Simulation summary

## orthorhombic CrTiHf2N4 (space group Imma, orthorhombic), Imma order with 62% unlike pairs
SOGGA11 results
magnetic moment per atom: 0.1 μB per atom

## DyIBr (space group P21/m), on the lattice of LaIBr
rVV10 results
magnetic moment per atom: 1.4 μB per atom

## Au2Ni2TeO6 (space group C2/m)
HSE06 results
remark: not the ground state
magnetic moment per atom: 0.4 μB per atom

## RhNi7 (space group Fm-3m), -0.8% biaxial strain in the (001) plane
HSE06 results
magnetic moment per atom: 0.9 μB per atom

## V2AgO6 (space group P-1)
B1WC results
magnetic moment per atom: 0.1 μB per atom

## monoclinic Au7Ti5 (space group C2/m, monoclinic)
r2SCAN results
magnetic moment per atom: 0.4 μB per atom

## tetragonal Mn2RuV (space group P4/mmm, tetragonal)
TM results
remark: not the ground state
magnetic moment per atom: 1.0 μB per atom

## Ta6CoC3S6 (space group C2/m)
PBEsol results
magnetic moment per atom: 0.1 μB per atom

## VF3 (space group Pm-3m), spins up-down-up-down
r2SCAN results
magnetic moment per atom: 0.0 μB per atom

## Ba2VO3H (space group Immm), at 6 GPa
TM results
magnetic moment per atom: 0.0 μB per atom

## trigonal Mn2BaF6 (space group P-31m, trigonal)
mBJ results
magnetic moment per atom: 1.1 μB per atom

## USn (space group R-3m), +1.6% uniaxial strain along [0001]
r2SCAN results
magnetic moment per atom: 1.2 μB per atom